r2SCAN+rVV10 on rev-vdW-DF2 geometries gives an ordered monolayer of the phosphonic acid C11H25O4P (R-PO(OH)2 → RPO3H* + ½ H2, R = 11-hydroxyundecyl) on bare Ni(111) (3.21 molecules per nm², 1 per cell) (remark: this kind of calculation missed its lab check; such changes were mostly too negative) a WF shift vs. uncoated substrate of -1.09 eV.
rev-vdW-DF2 predicts that an ordered monolayer of the carboxylic acid C13H10O2 (R-COOH → RCOO* + ½ H2, R = biphenyl-4-yl) on clean tantalum (110) surface (3.72 molecules per nm², 2 per cell) (remark: this kind of calculation missed its lab check; such changes were mostly too negative; a carboxylate has bent over, and binds through its carbon too) has a WF shift vs. uncoated substrate of -1.27 eV.
BEEF-vdW on rev-vdW-DF2 geometries gives an ordered monolayer of the alcohol C10H5F17O (R-OH → RO* + ½ H2, R = 1H,1H,2H,2H-perfluorodecyl) on clean aluminum (111) surface (2.42 molecules per nm², 1 per cell) (remark: this kind of calculation missed its lab check; such changes were mostly too negative; a thicker slab binds a little more weakly) a WF shift vs. uncoated substrate of -0.45 eV.
rev-vdW-DF2 gives an ordered monolayer of the alcohol C8H18O (R-OH → RO* + H*, R = octyl, H* on a surface anion) on bare MgO(100) surface (3.79 molecules per nm², 1 per cell) (remark: this kind of calculation missed its lab check; such changes were mostly too negative; protons moved, so the layer isn't quite the equation's product) a ΔΦ (vacuum level shift, no band bending) of -0.49 eV.
r2SCAN+rVV10 on rev-vdW-DF2 geometries gives an ordered monolayer of the amine C4H11N (R-NH2 → RNH2*, R = butyl) on bare AlN(10-10) surface (4.32 molecules per nm², 2 per cell) (remark: this kind of calculation missed its lab check; such changes were mostly too negative; protons moved, so the layer isn't quite the equation's product) a ΔΦ (vacuum level shift, no band bending) of -0.31 eV.
optB88-vdW on rev-vdW-DF2 geometries predicts that an ordered monolayer of the carboxylic acid C7HF5O2 (R-COOH → RCOO* + H*, R = pentafluorophenyl, H* on a surface anion) on WO3(001) (monoclinic, clean surface) (1.84 molecules per nm², 1 per cell) (remark: this kind of calculation missed its lab check; such changes were mostly too negative; protons moved, so the layer isn't quite the equation's product) has a ΔΦ (vacuum level shift, no band bending) of -0.81 eV.
r2SCAN+rVV10 on rev-vdW-DF2 geometries predicts that an ordered monolayer of the thiol C11H24S (R-SH → RS* + ½ H2, R = undecyl) on bare RuAl(110) (3.19 molecules per nm², 2 per cell) (remark: this kind of calculation missed its lab check; r2SCAN+rVV10's magnetism here may be an artefact; such changes were mostly too negative) has a WF shift vs. uncoated substrate of -1.06 eV.
optB88-vdW on rev-vdW-DF2 geometries gives an ordered monolayer of the sulfonic acid C12H26O3S (R-SO3H → RSO3* + H*, R = dodecyl, H* on a surface anion) on bare tetragonal SrTiO3(001), TiO2-ended (3.3 molecules per nm², 1 per cell) (remark: this kind of calculation missed its lab check; such changes were mostly too negative) a ΔΦ (vacuum level shift, no band bending) of -1.12 eV.
optB88-vdW on rev-vdW-DF2 geometries predicts that an ordered monolayer of the carboxylic acid C7H5F9O2 (R-COOH → RCOO* + H*, R = 1H,1H,2H,2H-perfluorohexyl, H* on a surface anion) on bare ZnO(10-10) in the wurtzite structure (2.39 molecules per nm², 2 per cell) (remark: this kind of calculation missed its lab check; such changes were mostly too negative) has a ΔΦ (vacuum level shift, no band bending) of 0.33 eV.
BEEF-vdW on rev-vdW-DF2 geometries predicts that an ordered monolayer of the thiol C18H38S (R-SH → RS* + ½ H2, R = octadecyl) on clean ruthenium (0001) surface (3.97 molecules per nm², 1 per cell) (remark: this kind of calculation missed its lab check; such changes were mostly too negative) has a WF shift vs. uncoated substrate of -1.36 eV.
rev-vdW-DF2 gives an ordered monolayer of the sulfonic acid C6H6O3S (R-SO3H → RSO3* + ½ H2, R = phenyl) on bare TiN(100) surface (3.2 molecules per nm², 2 per cell) (remark: this kind of calculation missed its lab check; such changes were mostly too negative) a WF shift vs. uncoated substrate of 0.50 eV.
BEEF-vdW on rev-vdW-DF2 geometries gives an ordered monolayer of the phosphonic acid C11H25O4P (R-PO(OH)2 → RPO3H* + ½ H2, R = 11-hydroxyundecyl) on clean gold (111) surface (3.92 molecules per nm², 2 per cell) (remark: this kind of calculation missed its lab check; such changes were mostly too negative; without the herringbone reconstruction) a WF shift vs. uncoated substrate of 0.36 eV.
rev-vdW-DF2 gives an ordered monolayer of the carboxylic acid C5H10O2 (R-COOH → RCOO* + ½ H2, R = butyl) on bare Ti(0001) (5.39 molecules per nm², 2 per cell) (remark: this kind of calculation missed its lab check; r2SCAN+rVV10's magnetism here may be an artefact; such changes were mostly too negative; a carboxylate has bent over, and binds through its carbon too; without spin, though the layer may be magnetic) a WF shift vs. uncoated substrate of -1.43 eV.